crystal & space group & functional & net moment [μB/atom] \\
\hline
TeS & Cccm & r2SCAN+rVV10 & 0.00 \\
Sn(SeO$_4$)F$_2$ & No. 85 & r2SCAN+rVV10 & 0.00 \\